1. amorphous Ta2O5 film with TiN(001) top and bottom electrodes and 5.2 × 10¹⁴ cm⁻² of extra oxygen, Ta atom (bonded to 1 N at 1.88 Å and 4 O at 1.90 to 2.04 Å; bonded to the added N; 3.8 Å into the amorphous Ta2O5 from the electrode's outer plane) at N on O's site (2.0 Å into the amorphous Ta2O5 from the electrode's outer plane) in a stack: r²SCAN ΔSCF (remark: atoms' shifts narrowly missed their lab check; one small model of the interface; the oxide's binding energies are probably too high) Ta 4f core-level shift relative to the free TaF5 molecule (solid BE from E_F, molecular BE from E_vac) -10.72 eV